| formula | symmetry | system | experiment | functional | remark | result |
|---|---|---|---|---|---|---|
| PtS₂ | P3̄m1 | - | - | DFT-LDA | - | elastic tensor component C44 68.94 GPa |
| V2AlC MAX phase | P63/mmc | +1% uniaxial strain along [0001] | - | r2SCAN meta-GGA | - | N(E) within ~0.2 eV of EF 0.545 states/eV per atom; strain energy 1.104 meV/atom; σ (uniaxial, tension positive) 2.935 GPa |
| Au₂AgIn₂ | P3m1 | under biaxial strain of +4.5% in the (0001) plane | - | PBE+D3(BJ) | - | N(E) within ~0.2 eV of EF 0.379 states/eV per atom; strain energy 15.10 meV/atom; mean biaxial stress (tension positive) 0.933 GPa |
| wurtzite SiGe | - | under uniaxial strain of -2.25% in the [11̄00] direction, other dimensions fixed | Si0.5Ge0.5 (alloy, amorphous): optical gap = 1.43 eV (film, hydrogenated a-Si,Ge:H, about 50 at.% Ge, magnetron sputtered, Tauc plot) | HSE06 hybrid DFT | - | theoretical electronic band gap 0.7 eV |
| Al₂PAs | P3m1 | under biaxial strain of +1.5% in the (0001) plane | - | r2SCAN meta-GGA | - | mean atomic volume 22 Å^3/atom |
| LiPdGaCl6 | P-31c | - | - | WC | doubtful: it includes the strain energy of another functional's geometry | heat of formation -1.0 eV per atom |
| IrCoSi2 | P21 | - | - | DFT (PBE) | - | theoretical electronic band gap 0.0 eV |
| Ga₂AlSb₃ | Cm | ordered, space group Imm2 | - | SCAN | doubtful: it includes the strain energy of another functional's geometry | energy relative to the ordered Cc structure 0.040 meV/atom |